compound	space group	functional	remark	lowest optical phonon at the zone centre (negative if imaginary) [cm⁻¹]
CoTiCrSi	#216	DFT (r2SCAN)	doubtful: the run may have ended in a false, metastable or unconverged electronic or spin state	150.6